Task: estimate the LDA result for RbKTl₂Cl₄ in No. 10.
Answer: formation enthalpy -1.6 eV per atom

Q: What does HSE06 give for HgPbSe₂ in No. 115?
A: The computed minimum direct energy gap is 1.321 eV.

Q: What does MACE-MPA-0 (machine-learned potential) give for K₃HfZr₂Te₆ in No. 8?
A: The G_Hill is 16.34 GPa, the VRH-averaged elastic modulus E is 41.89 GPa, the maximum phonon frequency at Γ (simulation cell) is 167.7 cm⁻¹, the formation energy referenced to the R3m phases of KZrTe₂ and KHfTe₂ is -1.388 meV/atom, the VRH Poisson's ratio is 0.282 and the polycrystalline P-wave velocity is 3.169 km s⁻¹.

Task: estimate the PBE0 result for NaLuTe₂ in No. 164.
Answer: computed bandgap 2.6 eV